First-principles data

At the PBEsol on HSE06 geometries level, the Ca-Y pair (CaAl–YAl) in 2H-AlN (charge +1, spin 1, about Cs symmetry, nucleus: Al with 4 N at 1.86 to 1.90 Å, 1.9 Å from the atom with the most spin, mean of 2 alike) shows a ²⁷Al nuclear quadrupole coupling constant (NQCC) of 5.17 MHz and a Voronoi spin population of the atom of -0.001 electrons.
According to PBEsol on HSE06 geometries, Y on Al's site next to interstitial H in α-Al2O3 in R-3c (charge 0, spin 1/2, about C1 symmetry, nucleus: Al with 6 O at 1.87 to 1.97 Å and 1 H at 1.91 Å, 1.91 Å from the atom with the most spin) (remark: this charge is never the stable one; the sign means little, as η is near 1) has a ²⁷Al nuclear quadrupole coupling constant (NQCC) of -1.56 MHz.